Computed values

1. Pd2Pt9Sb [P4/mmm]: r2SCAN density of states at the Fermi energy 1.27 per eV per atom
2. Bi1 Ni1 O4 [I4₁md, No. 109]: r2SCAN+U shear elastic modulus 56.8 GPa, Young's modulus of elasticity 151 GPa, Poisson's ratio ν 0.33, D_calc 7.82 g/cc, bulk modulus 138 GPa, universal anisotropy index (5G_V/G_R + K_V/K_R − 6) 4.9
3. Ba2AgGa [R3m]: r2SCAN+rVV10 width of the hyperbolic region 0.00 eV, interband ε_2 averaged over 800–2500 nm 30
4. Ag1 Al1 Ca1 Y1 [F-43m, No. 216]: r2SCAN volume 24.5 A^3/atom